DFT results

PBEsol+SOC gives antiperovskite Ce$_3$InN an average DOS within approximately ±0.2 eV of the Fermi level of 2.260 states/eV per atom, a largest local spin magnetic moment μ$_{spin}$ of 0.540 μB and a maximum absolute local orbital moment of 0.303 μB.
MACE-MPA-0 (machine-learned potential) gives YScGa in P4/nmm a C44 of 35.31 GPa, a Poisson's ratio (Voigt–Reuss–Hill average) of 0.272, a polycrystalline P-wave velocity of 4.579 km s⁻¹, a S-wave velocity of the polycrystalline material of 2.562 km s⁻¹ and a Debye temperature from elastic constants of 293.1 K.
PET-MAD-S 1.6+D3(BJ) (machine-learned potential) predicts that ordered KNa$_{0.5}$Li$_{0.5}$S$_{0.5}$Se$_{0.5}$ in Pmm2 (+1% biaxial strain in the (100) plane) has a strain energy of 0.857 meV per atom and an average in-plane normal stress (+ tensile, − compressive) of 0.549 GPa.
HSE predicts that Zr$_2$As in I4/mmm (+2% uniaxial strain along [001], other dimensions held) has an average DOS within approximately ±0.2 eV of the Fermi level of 0.463 states/eV per atom, a strain energy of 5.850 meV per atom and an axial stress under uniaxial loading (tensile positive) of 4.905 GPa.
PET-OMat-S (machine-learned potential) predicts that Pb$_3$Si$_2$ in R-3m has a polycrystalline shear modulus in the Voigt-Reuss-Hill approximation of 13.87 GPa, an aggregate Young's modulus Y (VRH) of 37.13 GPa, a C11 of 57.78 GPa, a C12 of 25.82 GPa, a C13 of 27.89 GPa and a C33 of 66.05 GPa.
HSE gives Pb$_3$SrO$_4$ in Pm-3m an atomic volume of 17.5 Å³/atom.
GGA-PBEsol predicts that ordered Ta$_{2.5}$Nb$_{0.5}$CN$_2$ in Amm2 has an atomic volume of 11.5 Å³/atom.
rVV10 gives TiPt$_3$S$_3$Se$_5$ in Pm (on the lattice of ZrPt3S3Se5) (remark: without LO-TO splitting) a maximum zone-center phonon frequency (no LO-TO splitting) of 346 cm^-1.